Computed values

OFR2 run on YbCdGe (space group P31m), neutral Yb-on-Cd antisite, 27-atom cell, from the pure elements (remark: doubtful: it includes the strain energy of another functional's geometry) finished: formation enthalpy = -0.3 eV
vdW-DF-cx run on SrAc₂S₂H₄ (100) (space group I4/mmm), 6.2 Å slab (remark: doubtful: it includes the strain energy of another functional's geometry) finished: surface energy = 1.1 J m⁻²
DFT-PBEsol run on Pd₅Au₂Ag (space group Pbam) finished: DOS within ~0.4 eV of E_F = 1.126 states/eV per atom
DFT-PBEsol run on FeCo₂Pt (space group P4mm) finished: DOS within ~0.2 eV of E_F = 0.886 states/eV per atom, mean carrier speed at the Fermi energy = 3.323 10⁵ m/s, spin polarization ratio near the Fermi energy = -54.99 %, isotropic shear modulus μ (Hill approximation) = 104.5 GPa, VRH Young's modulus = 273.1 GPa, elastic stiffness coefficient c11 = 422.3 GPa
WC run on SrCa₂Pd₂ (space group P4/mbm) (remark: doubtful: it includes the strain energy of another functional's geometry) finished: enthalpy of formation = -0.6 eV/atom
DFT (LDA) run on PdPtGe (100) (space group I4̄m2), 9.9 Å slab (remark: doubtful: it includes the strain energy of another functional's geometry) finished: surface energy = 1.6 J m⁻²
DFT-r2SCAN run on Hf₃Ti₅Co₄Au₄ (space group Cm) finished: average volume per atom = 16 Å³/atom
DFT-HSE06 run on AgHg₂I₅ (space group P1), Hg_{I}[0] (site 4 of 5), 32-atom cell, μ_i = μ_i(pure element) (remark: doubtful: it includes the strain energy of another functional's geometry) finished: formation enthalpy = 1.5 eV
PET-OMat-S (machine-learned potential) run on AuGeAs₂ (space group I4̄2d), V_{Au}[0], 32-atom cell, μ_i = μ_i(pure element) finished: formation enthalpy = 1.0 eV
PET-OMat-S (machine-learned potential) run on Ca₂IrPtN₂ (space group Pmmm) finished: average volume per atom = 17 Å³/atom
DFT-HSE06 run on Sn2Ge5Si (space group Pm), neutral Sn vacancy (next to 2 Ge and 2 Si), 32-atom cell finished: DOS within ~0.4 eV of E_F = 0.186 states/eV per atom
r²SCAN+SOC run on La4Pd3Ag (space group Pmm2), Co substituting for Pd (site 1 of 3), 1 in 12 finished: DOS within ~0.4 eV of E_F = 0.803 states/eV per atom